DFT results

Formula, Theory, Remark, Adsorption energy from the free atom (negative if bound) [eV]
single Cu adatom on 1 ML pseudomorphic Al/Ru(0001), r²SCAN+rVV10, this method missed its lab check on metal adatoms; the added element's arrangement is assumed, -3.092